{"formula": "Zr substituting for Al at the Σ5 (310)[001] symmetric tilt grain boundary in RhAl with the CsCl structure", "case": "most open Al substitutional site, solute coverage 1/0.84 nm⁻²", "xc": "r2SCAN", "remark": "not checked against measurements", "segregation energy from a substitutional site in bulk RhAl (negative if bound) [eV]": -1.20}